DFT results

Fm-3m NbN(100) on R-3m RbLaO2(0001) | r²SCAN+rVV10 with HSE06 band edges (remark: this method failed a lab check: a barrier's change between two metals on one substrate) | electron barrier: 4.01 eV | hole barrier: 0.731 eV
cubic Cu₄Al in P2₁3 | r2SCAN meta-GGA | theoretical band gap: 0.00 eV